Compound & Space group & Method & Unsigned error in the DFT E$_{form}$ relative to RPA [eV per atom] \\
\hline
In2 Ni1 & Fm$\bar{3}$m & derived from our DFT code (r2SCAN) and from the RPA on formation and cohesion (on r2SCAN's orbitals) & 0.03 \\
C1 Os3 Zr5 & P4/mmm & derived from our DFT code (r2SCAN) and from the RPA on formation and cohesion (on r2SCAN's orbitals) & 0.04 \\
Ga2 P1 Rh4 & P4/mmm & derived from our DFT code (r2SCAN) and from the RPA on formation and cohesion (on r2SCAN's orbitals) & 0.06 \\
BiRhO3 & Pnma & derived from our DFT code (r2SCAN) and from the RPA on formation and cohesion (on r2SCAN's orbitals) & 0.01 \\
P1 V1 & I4$_{1}$md & derived from our DFT code (r2SCAN) and from the RPA on formation and cohesion (on r2SCAN's orbitals) & 0.04 \\
N2 Si1 Sr1 & I$\bar{4}$2d & derived from VASP (r2SCAN) and from the RPA on formation and cohesion (on r2SCAN's orbitals) & 0.07 \\
F4 O3 Ta1 V1 & Pm & derived from our DFT code (r2SCAN) and from the RPA on formation and cohesion (on r2SCAN's orbitals) & 0.21 \\
O6 Y3 Zr1 & R$\bar{3}$ & derived from VASP (r2SCAN) and from the RPA on formation and cohesion (on r2SCAN's orbitals) & 0.01 \\
C1 N1 Pt2 Ti6 & R$\bar{3}$ & derived from our DFT code (r2SCAN) and from the RPA on formation and cohesion (on r2SCAN's orbitals) & 0.10 \\
C1 N4 Ti5 & I4/m & derived from our DFT code (r2SCAN) and from the RPA on formation and cohesion (on r2SCAN's orbitals) & 0.15 \\
RhB & I41md & derived from our DFT code (r2SCAN) and from the RPA on formation and cohesion (on r2SCAN's orbitals) & 0.05 \\
Al6 Cu1 Os3 & P4/mmm & derived from our DFT code (r2SCAN) and from the RPA on formation and cohesion (on r2SCAN's orbitals) & 0.06 \\
Ga1 P1 Y2 & Cmcm & derived from our DFT code (r2SCAN) and from the RPA on formation and cohesion (on r2SCAN's orbitals) & 0.03 \\
KVO3 & Pbcm & derived from our DFT code (r2SCAN) and from the RPA on formation and cohesion (on r2SCAN's orbitals) & 0.13 \\
In1 Pt6 Ti1 & Fm$\bar{3}$m & derived from ABINIT (r2SCAN) and from the RPA on formation and cohesion (on r2SCAN's orbitals) & 0.01 \\
C2 Hf1 Ta1 & R$\bar{3}$m & derived from VASP (r2SCAN) and from the RPA on formation and cohesion (on r2SCAN's orbitals) & 0.00 \\